Calculated properties

optB88-vdW//r²SCAN+rVV10 gives the reaction MoCl5 → MoCl4* + Cl* at a full inhibitor layer of (dimethylamino)trimethylsilane (bound by SiMe3(NMe2) → SiC3H9* + C2H6N*; 1.2 per nm²) on W(110), with half a layer of O in threefold hollows (2×1) (1.70 nm² cell) (remark: not checked against measurements) a transition-state energy relative to the separated reactants of -1.14 eV.
rev-vdW-DF2//r²SCAN+rVV10 predicts that the reaction Hf(NMe2)4 → Hf(NMe2)3* + NMe2* (Hf(NMe2)4 = tetrakis(dimethylamido)hafnium) at a full inhibitor layer of octylphosphonic acid (bound by OctPO3H2 → PC8H18O3* + ½ H2; 5.7 per nm²), less one molecule per cell, on bare Ru(0001) (1.57 nm² cell) (remark: not checked against measurements; a surface atom is drawn up, over an unknown barrier; from a constrained structure, not a true saddle; the reference layer relaxed to a lower form) has a transition-state energy relative to the separated reactants of 8.34 eV, an activation energy Ea referenced to the adsorbed state of 8.96 eV and a transition-state destabilization by the inhibitor (positive if raised), inhibited minus uninhibited surface at their respective best sites of 10.90 eV.